Computed values

r2SCAN+rVV10 predicts that MoCl5 adsorbed on a full inhibitor layer of thiophene (bound by thiophene → C4H3S* + ½ H2; 3.9 per nm²) on bare TiN(100) (1.78 nm² cell) (remark: not checked against measurements) has a molecular ΔE_ads (negative for binding) of -2.95 eV.
optB88-vdW//r2SCAN+rVV10 gives MoOCl4 adsorbed on a full inhibitor layer of (dimethylamino)trimethylsilane (bound by SiMe3(NMe2) + H* → SiC3H9* + C2H7N; 2.8 per nm²) on amorphous SiO2 with 4.1 OH per nm² (1.45 nm² cell) (remark: not checked against measurements; one patch of a glass that a learned potential made; the slab has a lower form) a molecular ΔE_ads (negative for binding) of -0.68 eV.